Simulation summary

When cubic Ba2 In1 Nb1 O6 in Fm-3m is calculated with r²SCAN, the largest principal value of the lattice thermal conductivity tensor at 300 K calculated with the r²SCAN functional is 5.61 W m-1 K-1.

When orthorhombic Ca1 Ge2 O5 in Pbam is calculated with r²SCAN, the largest principal value of the lattice thermal conductivity tensor at 300 K calculated with the r²SCAN functional is 11.97 W m-1 K-1.

We ran r²SCAN on hexagonal Bi2 O9 Si3 in P63/m and found that its largest principal value of the lattice thermal conductivity tensor at 300 K calculated with the r²SCAN functional is 2.79 W m-1 K-1.

We ran r²SCAN on CaGaO(BO3) in Ccc2 and found that its largest principal value of the lattice thermal conductivity tensor at 300 K calculated with the r²SCAN functional is 4.07 W m-1 K-1.

We ran r²SCAN on monoclinic N2 Si1 Sr1 in P21/c and found that its largest principal value of the lattice thermal conductivity tensor at 300 K calculated with the r²SCAN functional is 5.45 W m-1 K-1.

When rhombohedral Al1 Bi1 Cd1 Te1 in R3m is calculated with r²SCAN, the largest principal value of the lattice thermal conductivity tensor at 300 K calculated with the r²SCAN functional is 7.04 W m-1 K-1.

When orthorhombic La2 O5 Sr2 in Cmce is calculated with r²SCAN, the largest principal value of the lattice thermal conductivity tensor at 300 K calculated with the r²SCAN functional is 2.30 W m-1 K-1.

When monoclinic O6 Si2 Zr1 in C2/c is calculated with r²SCAN, the largest principal value of the lattice thermal conductivity tensor at 300 K calculated with the r²SCAN functional is 12.20 W m-1 K-1.

We ran r²SCAN on orthorhombic Ga1 La3 O6 in Cmc21 and found that its largest principal value of the lattice thermal conductivity tensor at 300 K calculated with the r²SCAN functional is 4.19 W m-1 K-1.

We ran r²SCAN on orthorhombic Ba2 Ga1 Te5 Y1 in Cmc21 and found that its largest principal value of the lattice thermal conductivity tensor at 300 K calculated with the r²SCAN functional is 2.24 W m-1 K-1.

We ran r²SCAN on trigonal ordered Ga0.5Al0.5N in P3m1 and found that its largest principal value of the lattice thermal conductivity tensor at 300 K calculated with the r²SCAN functional is 212.93 W m-1 K-1.